DFT results

Calculations on Mg₂Cd₃SiO₄(PO₄)₂ (I4₁/acd, No. 142) with r2SCAN+rVV10 yield a formation energy from the elements of -2.5 eV per atom. Calculations on full-Heusler LiIrGa₂ with r²SCAN yield a formation energy from the elements of -0.5 eV per atom.